formula  case  method  remark  result
a-SiO2 terminated by OH at an areal density of 4.1 nm⁻²  band of the O-H stretch of OH bonded to Si (2 modes per cell) at the reacting site after the step O-H* + O-HfCl3* → (O)2HfCl2* + HCl (earlier: HfCl4 binds at O-H and loses Cl as HCl), A_cell = 1.5 nm²  rev-vdW-DF2  one small patch, and a learned potential made the glass; the product may have lower forms  d_avg of the bonds involved in the stretching mode 0.972 Å
cyclo[C(CH2CH3)CH2CH2CHCH] adsorbed on Ru(10-15)  -  r²SCAN+rVV10//rev-vdW-DF2  the same calculation in rev-vdW-DF2 missed its lab check  formation energy w.r.t. CH4(g) + H2(g) 4.37 eV